DFT results

Formula & Space group & Method & me* [mₑ] \\
\hline
monoclinic In2Ga3AlN6 & Pm & GGA-PBE & 0.10 \\